First-principles data

ordered Mg$_{0.875}$Zn$_{0.125}$O (P2/m), at 1.5 GPa | DFT-PBE | longest Mg–X distance (X = first-shell neighbor) 2.129 Å | volume change -0.952 %